At the DFT-r2SCAN level, the N interstitial solute at the 70° (10 -6 -4 1)/(8 -6 -2 -9) asymmetric GB in hcp-Ru (130 sites prescreened with a machine-learned potential, this one at rank 67 from the most stable, 0.99 solute atoms per square nanometre) shows a shortest N–Ru interatomic distance of 1.89 angstrom, a net Bader charge of the N solute atom of -0.97 e and a Voronoi volume of the nitrogen solute atom of 9.7 Å^3.